Simulation summary

DFT-PBE gives the (0 0 1) surface of pyrite FeS2 (film thickness 10.7 Å) (remark: doubtful) an ionization potential of 4.60 eV.
DFT-PBE gives MgO a formation energy from the elements of -2.54 eV per atom. Experiment gives it a formation enthalpy of -601.6 kJ/mol.